Simulation summary

At the HISS level, an O vacancy with added N near the interface of SiO2 on the polar faces of 4H-SiC (0.9 Å into the amorphous SiO2 from interface 1, the Si face, (0001), of 4H-SiC against SiO2) (remark: one site in one model; the same calculation in HSE06 missed its lab check) shows an ε(0/-1) − E_VBM, 4H-SiC of 1.48 eV.